Q: What does PBEsol ΔSCF on r²SCAN+rVV10 geometries give for a surface Cu atom (bonded to 8 Cu, and to O of the adsorbate; level with the adsorbate-free surface's top heavy atom; one of 6 alike) beside reacted H2O2 (split into 2 × OH (on Cu)) on bare Cu(100) surface (adsorption density 0.99 nm⁻²) (remark: other products may be lower)?
A: The EB(Cu 2p3/2) (EF = 0, calibrated to one experimental line) is 932.37 eV and the ΔBE(Cu 2p3/2) vs. the substrate peak is -0.44 eV.

Task: estimate the r²SCAN ΔSCF on r²SCAN+rVV10 geometries result for a surface Cu atom (bonded to O; 3.2 Å below the adsorbate-free surface's top heavy atom; one of 6 alike) beside reacted AlMe3 (split into CH3Al (on O), CH3 (on O) and CH3CuO (with CuO from the slab, with no bond to the surface)) on clean (111) surface of Cu2O (adsorption density 0.81 nm⁻²) (remark: its lab check passed, but had no case like this; another termination may be more stable; the surface is metastable, as it has a lower form; includes a rearrangement of the slab; its calibration, in a metal, may not carry over; other products may be lower; less sure for a transition metal in a compound).
Answer: binding energy Eb of the copper 2p3/2 level with respect to the vacuum level of the surface without adsorbates (calibrated to one measured line) 937.33 eV